Ga2TaSbO8 in Cmmm, orthorhombic, electron carriers by HSE06 + spin-orbit coupling => Seebeck coefficient at 900 K and a carrier concentration of 1e+18 cm⁻³ -667 μV/K, Seebeck coefficient at 900 K and a carrier concentration of 1e+19 cm⁻³ -469 μV/K, Seebeck coefficient at 900 K and a carrier concentration of 1e+20 cm⁻³ -277 μV/K, Seebeck coefficient at 900 K and a carrier concentration of 1e+21 cm⁻³ -111 μV/K